Calculated properties

r2SCAN gives TiWN2 in R3m a bulk modulus B0 of 334 GPa.

r2SCAN+rVV10 predicts that the (001) surface of SnTeO4F2 in P-421m has a semilocal IP of 9.44 eV and a semilocal electron affinity χ = E_vac − EC of 7.22 eV.

r2SCAN gives the (201) surface of Nb2Co2AlSb in P-4m2 (no spin) (remark: may be polar) a specific surface energy of 2.27 J/m^2.

BEEF-vdW gives Ni₅PtZn₂ in No. 139 a net magnetization of 0.32 μB/atom.

B3LYP gives Pt₇RhO₁₅Cl in No. 146 a volume per atom of 10.5 Å³/atom.

r2SCAN predicts that Zn₇Ni₈Mn(CN)₃₂ in No. 111 has a ρ of 2.11 g cm⁻³, a signed distance to the hull of all other phases (positive above) of 242 meV per atom and a cohesive energy of 5.43 eV atom⁻¹.

r2SCAN+rVV10, against HSE06's band edges predicts that P at the S position (P_S) in CdZn₂Be₂S₅ in No. 5 has a defect acceptor level above the valence band edge of 1.32 eV, a deepest defect transition level, from the nearer of the VBM and CBM of 1.32 eV, an acceptor PL peak energy of 2.27 eV and a defect capture barrier Eb (classical) of 3.51 eV.

r2SCAN predicts that a (210)-oriented surface of TaGe in No. 198 has a WF of 4.57 eV.

r2SCAN gives NiGaSi in F-43m a ρ of 6.26 g cm⁻³, a signed distance to the hull of all other phases (positive above) of 24 meV per atom, a cohesive energy of 4.40 eV atom⁻¹ and a DOS at EF of 0.30 per eV per atom.

RPBE predicts that a (011̄1)-oriented surface of Ni₂Ga₃ in No. 164 has a RPBE molecular adsorption energy of H₂O of -0.16 eV.

r2SCAN+rVV10 gives PrC12Br2 in Imma a formation enthalpy of -0.37 eV atom⁻¹.

r2SCAN+D4 gives La₆C₂As₅H₆ in No. 166 a ρ of 5.30 g cm⁻³, a signed distance to the hull of all other phases (positive above) of 121 meV per atom and a DOS at EF of 0.16 per eV per atom.

r2SCAN+rVV10 predicts that Ni₂SnI₆ in No. 160 has a bulk modulus B0 of 19 GPa.

r2SCAN gives a (111)-oriented surface of Li₂PtSn in No. 216 a specific surface energy of 0.80 J/m^2.

r2SCAN gives a (001)-oriented surface of LiFeIr₃Al in No. 38 a specific surface energy of 2.26 J/m^2.

r2SCAN predicts that Zn₈TeSe₄S₃ in No. 156 has a computed band gap Eg of 0.82 eV.